Simulation summary

Within r²SCAN+rVV10, the 180° domain wall on the (21-30) plane in wurtzite ZnS (IDB* inversion domain boundary, kinks every 2½ unit cells, wall step by motion of these kinks, biaxial strain of -4% normal to the c axis) (remark: not checked against measurements) is found to have a wall energy of 263.9 mJ/m², a barrier for the whole wall to move one step of 121.0 mJ/m², a field that removes the barrier for the whole wall to move at 0 K of 28 MV/cm and a change in polarization across the wall of 144.7 μC/cm². Interstitial Cl in cubic SrTiO3 (Pm-3m) (in the growth that favours it most, with chemical potentials relative to the elements of -1.2 eV for Cl) was studied in r²SCAN with HSE06 band edges (remark: a lower state may be missing; not checked against measurements), where its formation energy with Fermi level at valence band top (charge 0) equals 5.64 eV. The reaction Si-H + CH3OH → Si-OCH3 + H2 of one molecule with one Si-H bond in a-SiCN:H (39 at.% H, Si36N22C28H54) (at a representative 1.49 Å Si–H bond, with the attacked Si coordinated by 1 H, 2 N and 1 C, and the leaving H by 1 Si) was studied in r²SCAN on r²SCAN+rVV10 geometries (remark: the same calculation in r2SCAN+rVV10 missed its lab check on reaction energies; the glass is a bond-switching model), where its reaction energy (from the free gas and the empty glass, with the by-product removed to the gas, negative if favourable) equals -0.74 eV. A Zn atom (bonded to 4 O at 1.90 to 2.06 Å) in low-density a-InGaZnO4 model with ρ = 5.53 g·cm⁻³ (quenched, defect-free, sample ID 5) was studied in r²SCAN with semicore states (remark: such values missed their lab check; a learned potential made the glass), where its quadrupole coupling C_Q of ⁶⁷Zn equals -22.4 MHz. Within ωB97M-V//ωB97X-D3(BJ), the Mo(CO)4(PH3) + CO⁺ product channel in the gas-phase dissociation of Mo(CO)5(PH3)⁺ (remark: not checked against measurements; far from the other functionals) is found to have a dissociation energy at 0 K of 8.33 eV. gaseous RhF6 was studied in r²SCAN-D4//PBE0-D3(BJ), where its energy of the broken-symmetry doublet relative to the quartet equals 43.6 kJ/mol. B on Ga's site next to interstitial Ga in wurtzite GaN (P63mc) (charge +1, atom: N with 1 B at 1.27 Å and 3 Ga at 2.05 to 2.08 Å, 1.3 Å from the defect) was studied in r²SCAN ΔSCF (remark: such values missed their lab check), where its core-level N 1s binding-energy shift (relative to the perfect crystal) equals 1.52 eV, its initial-state part of the N 1s shift (relative to the perfect crystal) equals 1.07 eV and its final-state (screening) part of the N 1s shift (relative to the perfect crystal) equals 0.45 eV. One impact of a neutral 25 eV Ar atom on initially clean buckled-dimer Si(100)-p(2×2) with 13.5 F atoms added per nm² (incident along the normal, aimed at a point 0.1 Å from the highest Si atom, on a line that passes 1.30 Å from F 0.8 Å above the top and 1.50 Å from F 0.6 Å above the top, slab at 0 K) was studied in r2SCAN (remark: not checked against measurements; one trajectory, not a mean), where its lasting energy change (of the relaxed slab and whatever left it, at rest, over the untouched slab and the free projectile) equals 2.04 eV. Bi on Se's site in free-standing monolayer 2H-WSe2 was studied in HSE06 (remark: such sites, shapes and spins missed their lab check), where its distance from the Bi atom to its nearest neighbour, W (charge +1) equals 2.90 Å, its Bader charge of the Bi atom (charge +1) equals 0.34 e, its net spin moment (charge 0) equals 1 μB, its distance from the Bi atom to its nearest neighbour, W (charge 0) equals 2.85 Å, its Bader charge of the Bi atom (charge 0) equals 0.20 e and its net spin moment (charge -1) equals 0.0 μB. the gas-phase reaction CH3F → CH2F + H was studied in a collision-limit estimate on PBE0-D3(BJ) (remark: not checked against measurements), where its log10 of an upper bound on the high-pressure rate constant in s⁻¹ (200 °C) equals -27.7, its log10 of an upper bound on the high-pressure rate constant in s⁻¹ (300 °C) equals -19.8 and its log10 of an upper bound on the high-pressure rate constant in s⁻¹ (400 °C) equals -14.3. One He atom in hydrogenated amorphous silicon-carbon alloy (a-SiC:H) with 42 at.% H (model composition Si40C44H60) (solute at rest in its lowest-energy site in one amorphous cell, centred 2.42 Å from the nearest atom of the solute-free host, minimum solute–host separation r(He–H) = 2.44 Å) was studied in r²SCAN+rVV10 (remark: the glass is a bond-switching model), where its Bader charge of He equals -0.02 e, its largest displacement of an atom of the glass equals 0.03 Å and its strain energy of the glass equals 0.00 eV. Within r²SCAN-D4/SMD//B3LYP-D4 with no outer waters and a literature proton hydration energy, the reaction [Cr(HO2)(H2O)5]²⁺ ⇌ [Cr(HO2)(OH)(H2O)4]⁺ + H⁺ in aqueous solution (ligand, in any protonation state: peroxide) (remark: the same calculation in ωB97M-V/SMD missed its lab check; the method's mean absolute error on like measurements is 4.0 log units) is found to have a pKa at 25 °C of 0.4. A surface Co atom (bonded to 9 Co, and to 2 C of the adsorbate; 0.1 Å above the adsorbate-free surface's top heavy atom; one of 2 alike) beside reacted MgCp2 (split into C5H5Mg (on Co) and C5H5 (on Co)) on bare Co(0001) slab (adsorbate coverage of 1.19 per nm²) was studied in PBEsol ΔSCF on r²SCAN+rVV10 geometries (remark: its lab check passed, but had no case like this; other products may be lower; about the mean of a spin-split line), where its core-level Co 2p3/2 binding-energy shift (relative to the substrate's own line) equals -0.15 eV. Within r²SCAN-D4/SMD//B3LYP-D4, the aqueous cleavage of the Si-C bond of Si(OH)3-CH2Cl (a cluster model of a low-k film, as made or after a plasma) by HF (3 additional explicit water molecules, 1 M etchant, associative mechanism) (remark: this method missed its lab check) is found to have a Gibbs energy of the reactant complex relative to the separated reactants (25 °C) of 10.4 kJ/mol, a Gibbs energy of the first transition state relative to the separated reactants (Si-F forms and 2 H transfers, 25 °C) of 47.4 kJ/mol, a Gibbs energy of the intermediate relative to the separated reactants (adduct, 25 °C) of 30.9 kJ/mol, a Gibbs energy of the second transition state relative to the separated reactants (Si-C breaks and 2 H transfers, 25 °C) of 133.4 kJ/mol and a Gibbs energy of the product complex relative to the separated reactants (25 °C) of -106.2 kJ/mol. initially bare Cu(100), after adsorbing 3.9 H per nm² (1.01 nm² cell) was studied in r²SCAN+rVV10, where its mean Bader charge (added H bonded to 4 Cu) equals -0.30 e and its mean H-Cu bond length (added H bonded to 4 Cu) equals 1.862 Å. Within PBEsol + Boltzmann transport with a constant mean free path, GeNb3S6 (P63/mcm) (geometry optimized at the r²SCAN level) (remark: not checked against measurements) is found to have a transverse orbital magnetoresistance Δρ/ρ (averaged over three axes, with field times mean free path at 100 T nm) of 2.0 %, a transverse orbital magnetoresistance Δρ/ρ (averaged over three axes, with field times mean free path at 1000 T nm) of 53 %, a longitudinal orbital magnetoresistance Δρ/ρ (averaged over three axes, with field times mean free path at 100 T nm) of 0.20 % and a longitudinal orbital magnetoresistance Δρ/ρ (averaged over three axes, with field times mean free path at 1000 T nm) of 1.2 %. Ru(EtCp) adsorbed on Ru(10-11) was studied in rev-vdW-DF2 (remark: this method missed its lab check), where its formation energy (against Ru(s), CH4(g) and H2(g)) equals 5.20 eV. gaseous Al(OEt) (name: ethoxoaluminium) was studied in ωB97M-V without VV10//ωB97X-D3(BJ) (remark: not checked against measurements), where its mean static electronic polarizability equals 10.4 Å³. the activated complex in the gas-phase addition reaction between RuO4 and NH3 that gives RuO2(NH2O)(OH) (on the singlet surface) was studied in ωB97X-D3(BJ), where its H-N distance (breaking bond) equals 1.06 Å, its H-N Mayer bond order (breaking bond) equals 0.85, its H-O distance (forming bond) equals 1.58 Å, its H-O Mayer bond order (forming bond) equals 0.16, its N-O distance (forming bond) equals 1.81 Å and its N-O Mayer bond order (forming bond) equals 0.50. Within RPBE//rev-vdW-DF2, MoF4 on Mo(110) with 8.0 preadsorbed O atoms per nm² (1.12 nm² of surface per periodic cell) (remark: the same calculation in rev-vdW-DF2 missed its lab check on clean surfaces; the layer rearranges into a higher form than its reference, and a lower one may exist) is found to have an adsorption energy (negative if bound) of -1.48 eV and a change in adsorption energy from the clean surface (positive if weaker) of 1.29 eV. An inhibitor layer of butanethiol (bound by BuSH + NH2* → C4H9S* + NH3) on amorphous Si2N2O with surface coverages of 1.7 nm⁻² for NH2, 3.4 nm⁻² for OH and 3.4 nm⁻² for NH (cell footprint 1.18 nm²) was studied in ωB97M-V//r²SCAN+rVV10 (remark: r2SCAN+rVV10 missed its lab check on layers' densities and losses; another form might fill its gaps; one patch of a glass that a learned potential made; the slab has a lower form; this layer may not form), where its saturation coverage (until sites run out or further molecules gain over 0.6 eV less than the first) equals 1.7 molecules per nm². the gas-phase dissociation nPrCHO → CH2CH2CHO + CH3 (parent molecule: butanal) was studied in CCSD(T)//ωB97X-D3(BJ) (remark: not checked against measurements), where its bond dissociation energy at 0 K equals 3.77 eV. Within dielectric-dependent range-separated hybrid r²SCAN, V_S in free-standing monolayer GeS (puckered) (remark: such values missed their lab check) is found to have a transition level above valence band (+1/0) of 0.81 eV, a transition level below conduction band (+1/0) of 2.65 eV, a transition level relative to the vacuum level (+1/0) of -5.33 eV, a transition level above valence band (0/-1) of 2.45 eV, a transition level below conduction band (0/-1) of 1.01 eV and a transition level relative to the vacuum level (0/-1) of -3.69 eV. Within r²SCAN+rVV10, ytterbium-doped GaN, rocksalt phase, doping level 4.17% of cation sites (no applied stress, one SQS realization with cell contents Ga46Yb2N48) (remark: the same calculation in HSE06 missed its lab check; 4f levels left out) is found to have a computed band gap (counting any defect levels) of 1.06 eV. Within r²SCAN-D4//ωB97X-D3(BJ), e + ScCl2I → I + ScCl2+ + 2e (dissociative ionization, gas phase) (remark: not checked against measurements) is found to have a thermochemical threshold energy at 0 K of 10.75 eV. Within HSE06-D3(BJ) on r²SCAN+rVV10 geometries, an antiparallel bilayer of SnSe2 on ZrSe2 midway between AbC AcB and AbC BaC stacking (site letters run upward, cations lowercase and anions uppercase, layers constrained to equal in-plane lattice constants) (remark: not checked against measurements; sensitive to the layer spacing, which this method didn't relax) is found to have an energy relative to AbC AcB stacking of 33.81 meV per unit cell. gaseous BCl2(NHtBu) (name: (tert-butylamino)dichloroborane) was studied in r²SCAN-D4//ωB97X-D3(BJ) (remark: not checked against measurements), where its adiabatic ionization energy equals 9.01 eV. A tantalum dopant on an aluminum site in wurtzite aluminium nitride (P63mc) (neutral defect with 2 unpaired electrons, directionally averaged) was studied in HSE06 (partly with r²SCAN force constants) + T-matrix and Boltzmann transport (remark: the same calculation in r2SCAN missed its lab check; leaves out scattering by the defect's spin or reorientation), where its threshold defect concentration (lowering the lattice thermal conductivity at 300 K by 10%) equals 1.3e+18 cm⁻³ and its threshold defect concentration (lowering the lattice thermal conductivity at 300 K by 50%) equals 3.2e+19 cm⁻³. Within LAK ΔSCF on r²SCAN geometries, an O atom (neighbours Zn at 1.96 Å (which has 4 O), In at 2.07 Å (4 O), In at 2.12 Å (6 O), Zn at 2.49 Å (4 O); 2.58 Å from the defect) at interstitial H (charge -1; as H on metal; nearest metals Zn at 1.7 Å, Zn at 1.8 Å, In at 2.1 Å, Zn at 3.1 Å and Zn at 3.7 Å) in amorphous In-Zn oxide (In:Zn = 1:2) (remark: not checked against measurements; a learned potential made the glass; usually not the lowest form at this charge; without the cell's charged background, about 0.2 eV higher per unit of positive charge) is found to have a core-level O 1s binding-energy shift (relative to its element's mean in the defect-free film) of -0.14 eV. the surface reaction Ti(CH3CH(CH2)CH3)(CH3)Cl2(ads) → Ti(CH3)Cl2(ads) + CH3CH(CH2)CH3(ads) on Al-terminated Al3Ti(110) was studied in rev-vdW-DF2, where its Ti-C distance in the transition state (breaking bond) equals 3.83 Å, its magnitude of the transition state's imaginary frequency (rigid slab) equals 55 cm-1, its net Bader charge on the adsorbate in the transition state equals -1.84 e and its zero-point correction to the forward barrier equals -0.07 eV. One Ar atom in glassy phosphosilicate network of composition Si32P4O74 with 0.125 P atoms per Si (solute at rest in its lowest-energy site in one amorphous cell, centred 3.26 Å from the nearest atom of the solute-free host, minimum solute–host separation r(Ar–O) = 3.27 Å) was studied in r²SCAN+rVV10 (remark: the glass is a bond-switching model), where its Bader charge of Ar equals 0.00 e, its largest displacement of an atom of the glass equals 0.02 Å and its strain energy of the glass equals 0.00 eV. A vacancy on the oxygen sublattice paired with a hydrogen interstitial defect in hafnon (hafnium(IV) silicate) (charge-state-specific ground-state geometry) was studied in HSE06 (remark: not checked against measurements), where its relaxation volume (charge -1, Fermi level at the valence band top) equals -1.3 Å³, its relaxation volume (charge -1, Fermi level at the conduction band bottom) equals -5.3 Å³, its slope of the formation energy with tensile biaxial strain in the (001) plane (charge -1, Fermi level at the valence band top) equals 85 meV/%, its slope of the formation energy with tensile strain under uniaxial stress along [100] (charge -1, Fermi level at the valence band top, minimum over orientations) equals -14 meV/% and its slope of the formation energy with tensile strain under uniaxial stress along [100] (charge -1, Fermi level at the valence band top, maximum over orientations) equals 95 meV/%.